Simulation summary

1. amorphous InGaZnO4, O atom (bonded to 2 In, 1 Ga and 1 Zn; 3.95 Å from the defect) at interstitial H (charge -1; as a hydroxyl; nearest metals Ga at 2.6 Å, Zn at 2.6 Å, Zn at 2.8 Å, In at 2.9 Å and In at 3.1 Å): r²SCAN (remark: not checked against measurements; a learned potential made the glass; metals trap two of the electrons, and in HSE06 such forms are almost never as stable as charge +1; without the cell's charged background, about 0.2 eV higher per unit of positive charge; with the core hole its sign may differ) initial-state O 1s binding-energy shift (relative to its element's mean in the defect-free film) -0.53 eV, initial-state O 1s binding-energy shift (relative to the same atom without the defect) -0.04 eV